* TlAs3O8 (P-3): DFT-r2SCAN Vzz(Tl) 8.54 ×10²¹ V/m², quadrupole asymmetry parameter for thallium 0.00
* C6H4BrNO (P21/c): r2SCAN+rVV10 Vzz(O) -18.4 ×10²¹ V/m², quadrupole asymmetry parameter for oxygen 0.42, magnitude of e²qQ/h at the O site 11.4 MHz, highest O NQR frequency 3.30 MHz, Vzz(N) -9.56 ×10²¹ V/m², quadrupole asymmetry parameter for nitrogen 0.22